First-principles data

dissociation of Al(N(CH3)2)2Cl* into Al(N(CH3)2)2* and Cl* on Al-terminated θ-CuAl2(001); optB88-vdW//rev-vdW-DF2 (remark: the same calculation in rev-vdW-DF2 missed its lab check); forward barrier E_a,fwd, referenced to the adsorbed reactant 0.84 eV; energy of the activated complex relative to the reactant in the gas phase -2.05 eV
TiN (Fm-3m), V on Ti's site at the top of the slip by 1/2[1-10] on (110); DFT-r2SCAN (remark: not checked against measurements); segregation energy at the site closest to the fault plane (negative = bound) -0.091 eV
SiH adlayer on the Si-terminated PtSi(011) surface (axes b < a < c), lateral cell area: 1.58 nm²; rev-vdW-DF2; surface work function at 0.6 adsorbates/nm² 4.95 eV; mean Bader partial charge summed over each adsorbate, at 0.6 adsorbates per square nanometer 0.57 e; surface work function at 2.5 adsorbates/nm² 4.81 eV; mean Bader partial charge summed over each adsorbate, at 2.5 adsorbates per square nanometer 0.28 e; surface work function at 5.1 adsorbates/nm² 4.51 eV; mean Bader partial charge summed over each adsorbate, at 5.1 adsorbates per square nanometer 0.23 e
first transition state in the aqueous cleavage of the Si-O bond of Si(OH)3-OH by OH⁻, 3 further explicit waters, etchant at 1 mol/L, associative path; at this point: Si-O forms; B3LYP-D4/C-PCM; interatomic distance r(Si-O) for the bond to the departing group 1.680 angstrom; magnitude of the imaginary wavenumber 216 cm⁻¹; Si-O distance (forming bond) 2.330 angstrom; angle between the forming bond and the leaving-group bond 175 deg
GaN (gallium nitride), H interstitial, ground-state configuration in each charge state; DD-r²SCAN (remark: not checked against measurements); relaxation volume at charge -1, Fermi level at the top of the valence band 3.9 Å³; charge-state -1 relaxation volume, Fermi level pinned to the conduction band edge -2.1 Å³; rate of change of the formation energy with equibiaxial tensile strain in (001), charge -1, Fermi level at the top of the valence band -11 meV/%; strain sensitivity of the charged-state formation energy at the VBM, q = -1, uniaxial tensile stress along [100], signed per unit tensile strain -4 meV/%
β-Ga2O3 (C2/m) with B on 4.17% of the Ga sites (1.6×10²¹ cm⁻³), periodic array of neutral dopants, site beside 4 O, at the undoped r2SCAN lattice, site symmetry m, no spin-orbit coupling; TASK on r²SCAN geometries (remark: not checked against measurements); calculated undoped host band gap 4.058 eV
reaction Al(C2H5)2(Cp)* → Al(C2H5)2* + (Cp)* on Al-terminated Al3Ti(110); r²SCAN+rVV10//rev-vdW-DF2 (remark: this method puts whole depositions too far uphill); ΔE_rxn (species adsorbed separately) -0.45 eV
PbAu2Ca2 (P4/mbm), r2SCAN-optimized geometry; PBEsol + Boltzmann transport with a constant relaxation time (remark: the same calculation in r2SCAN missed its lab check on Hall coefficients for a constant mean free path; the mean Hall coefficient's sign depends on the scattering that is assumed); ordinary R_H (B ∥ a, B → 0, 295 K) -0.099 ×10⁻¹⁰ m³/C; normal Hall coefficient at 295 K in a weak magnetic field parallel to c (negative for n-type conduction) 4.92 ×10⁻¹⁰ m³/C; ordinary Hall coefficient R_0 in the weak-field limit at 295 K, averaged over directions (negative for electron-like carriers) 1.57 ×10⁻¹⁰ m³/C
clean (0001)-oriented α-Al2O3 slab, etch step CCl4(g) → CCl3 (near the surface, with no covalent bond to it) + Cl (on 1 Al), where the CCl3 is held as a cation (CCl4 breaking its C-Cl bond), A = 1.37 nm² per surface cell; HSE06-D3(BJ)//r²SCAN+rVV10 (remark: not checked against measurements); E(TS) − E(adsorbed state) 0.46 eV; saddle-point energy relative to the separated reactants -0.38 eV; overall activation energy, taken as the largest climb from any state to a later one 0.46 eV
Ru (0001), bare, H2 adsorbed on a full inhibitor layer of acetylacetone (enol) (bound by Hacac → C5H7O2* + ½ H2; 2.5 per nm²), slab cell with a surface area of 1.57 nm²; RPBE//r²SCAN+rVV10 (remark: r2SCAN+rVV10 missed its lab check on layers' densities and losses; the adsorbed molecule has a nearly broken bond); adsorption energy of the intact molecule, negative when bound 0.04 eV
Ni(acac)2 adsorbed on Ni/Si-terminated NiSi(111) precovered with 1.3 acac per nm², 1.54 nm² cell, acac: acetylacetonate; rev-vdW-DF2 (remark: this method missed its lab check on clean surfaces; it binds differently on the clean surface); change in adsorption energy relative to the clean surface (positive = weaker binding) 0.70 eV
a-HfO2 with a surface OH coverage of 6.7 per nm², reaction O-H* + Ru(EtCp)2 → O-Ru(EtCp)* + EtCpH (Ru(EtCp)2 = bis(ethylcyclopentadienyl)ruthenium) at a full inhibitor layer of acetylacetone (enol) (bound by Hacac + OH* → C5H7O2* + H2O; 3.3 per nm²), slab cell with a surface area of 1.19 nm²; rev-vdW-DF2//r²SCAN+rVV10 (remark: not checked against measurements; a surface atom is drawn up, over an unknown barrier; one patch of a glass that a learned potential made); reaction energy before product desorption, relative to the separated reactants 3.01 eV; reaction energy from the separated reactants to the separated products 3.79 eV
amorphous indium gallium zinc oxide with an atomic ratio of In:Ga:Zn = 4:2:3, O atom (neighbours Ga at 1.82 Å (which has 4 O), Ga at 1.83 Å (4 O), In at 2.20 Å (6 O)), melt-quench model no. 3, without defects; LAK ΔSCF on r²SCAN geometries (remark: not checked against measurements; a learned potential made the glass); ΔBE(O 1s) relative to the O mean in the defect-free film -0.21 eV
charge-compensated Al/Si co-doped polar orthorhombic Hf0.5Zr0.5O2 (Pca2_1) with Al on 6.25% and Si on 3.12% of cation sites and vacancies on 1.56% of O sites, stress-free, Zr15Hf14Al2SiO63 SQS supercell, one configuration; r²SCAN+rVV10 (remark: the polar phase is strongly distorted); average AIM (Bader) charge of Al 2.59 e; average AIM (Bader) charge of Hf 2.73 e; average AIM (Bader) charge of Zr 2.69 e; average AIM (Bader) charge of Si 3.32 e; average AIM (Bader) charge of O -1.38 e
amorphous MoO3, OH coverage 4.1 nm⁻² (native MoOx model), reaction MoCl5 → MoCl4* + Cl* at a full inhibitor layer of ethanol (bound by EtOH + OH* → C2H5O* + H2O; 3.4 per nm²), less one molecule per cell,, slab cell with a surface area of 1.46 nm²; HSE06-D3(BJ)//r²SCAN+rVV10 (remark: not checked against measurements; one patch of a glass that a learned potential made); reaction energy before product desorption, relative to the separated reactants -1.54 eV
Y substituting for Mo in free-standing monolayer 2H-MoS2; r²SCAN+rVV10 (remark: a lower bound, as the guest's own compounds aren't counted; not checked against measurements); E_form (neutral, Mo-rich, hcp Y reservoir) 0.93 eV; E_form (neutral, S-rich, hcp Y reservoir) -1.85 eV
Cl-passivated Si(001)-2×1, band of the antisymmetric Si-Cl stretch of Cl bonded to Si (2 modes per cell) at the reacting site after the step SiCl2(g) + Cl* → SiCl3* (at a surface Ge atom next to Ge), A_cell = 2.4 nm²; rev-vdW-DF2 (remark: the product may have lower forms); harmonic freq. (intensity-weighted avg.) 568 cm⁻¹
gas-phase dissociation P(vinyl)3 → P(vinyl)2 + C2H3; B2GP-PLYP-D3(BJ)//ωB97X-D3(BJ) (remark: not checked against measurements); bond dissociation energy D_0 3.16 eV
Sb in place of one Si atom 3.0 Å below the Co/Si-terminated CoSi(100) surface; BEEF-vdW on rescaled rev-vdW-DF2 geometries (remark: the same calculation in rev-vdW-DF2 missed its lab check on pure metals; the clean slab may be magnetic); reaction energy of Sb-for-Si substitution by SbH3 gas, with 3/2 H2(g) and solid Si as by-products 1.19 eV
initially bare wurtzite ZnO(10-10), after replacing 0.7 O per nm² by S, reaction O(surface) + 1/2 S2(g) → S(surface) + 1/2 O2(g), 1.34 nm² cell; HSE06//r²SCAN+rVV10 (remark: not checked against measurements); mean energy of reaction for building up this coverage from zero 0.44 eV
Si2Cl6 adsorbed on freestanding graphene, non-dissociative adsorption, θ = 0.77 nm⁻²; r²SCAN+rVV10; substrate deformation energy E_def,sub 0.00 eV; E(adsorbate in adsorbed geometry) − E(relaxed free adsorbate) 0.07 eV; ΔE_int of the deformed adsorbate and slab -0.54 eV; nonlocal vdW term of the adsorption energy -0.39 eV
free pair of neutral boron and titanium atoms, lowest state identified, negative values mean the titanium end is negative; scalar-relativistic r²SCAN; dipole at 0.8 Å internuclear separation 3.33 D; dipole at 0.9 Å internuclear separation 4.11 D; dipole at 1 Å internuclear separation 1.11 D; dipole at 1.1 Å internuclear separation 3.37 D; dipole at 1.2 Å internuclear separation 4.66 D; dipole at 1.3 Å internuclear separation 5.34 D
amorphous form of InGaZnO4, Zn atom (neighbours O at 1.89, 1.94 and 2.08 Å; H at 1.66 Å; nearest metal Zn at 2.98 Å; 1.66 Å from the defect) at an O vacancy holding one H (charge -1; as H on metal; the missing O was bonded to 1 In and 3 Zn; nearest metals Zn at 1.7 Å, Zn at 1.9 Å, Zn at 2.6 Å, In at 3.1 Å and Ga at 3.3 Å); HSE06 ΔSCF on r²SCAN geometries (remark: not checked against measurements; a learned potential made the glass; metals trap two of the electrons, and in HSE06 such forms are almost never as stable as charge +1; without the cell's charged background, about 0.2 eV higher per unit of positive charge); ΔBE(Zn 2p) relative to the Zn mean in the defect-free film 0.00 eV
Fe substituting for W in free-standing monolayer 2H-WSe2; dielectric-dependent range-separated hybrid r²SCAN; equilibrium charge state at midgap 0.00 e; highest accessible stable charge state q 1 e; minimum stable defect charge q_min -2 e